First-principles data

Q: What does GGA-PBEsol give for interstitial O atom in a TiN(111)/amorphous HfO$_2$/TiN(111) structure with 5.2 O/nm² added (in the electrode, 2.5 Å from interface 1, 8.6×10¹³ cm⁻²) (remark: one site in one model; only metastable here; includes a wider rearrangement of the stack; not checked against measurements)?
A: The formation energy at the electrode's Fermi level (against O2 molecules) is 1.11 eV.